Simulation summary

formula & space group & system & theory & remark & electron band mass [m_0] \\
\hline
C18H4Br4N4S4 & P-1 & - & GAM & doubtful & 1.45 \\
InGaS3 & P61 & at 4.5 GPa & GAM & doubtful & 0.27 \\
orthorhombic BaCaZr$_{2}$O$_{6}$ & Amm2 & in the unit cell of BaCaTi$_{2}$O$_{6}$ & mBJ & - & 0.59 \\
monoclinic MgAg$_{2}$SiS$_{2}$Se$_{2}$ & C2 & - & HSE06 hybrid DFT & - & 0.21 \\
tetragonal Cs$_{2}$CuBrCl$_{6}$ & I4/mmm & under +4.5% shear between [001] and [100] & HSE06 hybrid DFT & - & 0.65 \\
monoclinic C$_{4}$H$_{4}$N$_{8}$O$_{2}$ & P2$_{1}$/c & ε_[001] = +2.4%, uniaxial & HISS & doubtful & 4.75 \\
NaCuI6 & P-1 & - & r2SCAN meta-GGA & - & 1.36 \\
triclinic C$_{8}$H$_{10}$N$_{2}$O$_{6}$ & P1 & ε_[100] = -1.2%, uniaxial & SOGGA & doubtful & 5.77 \\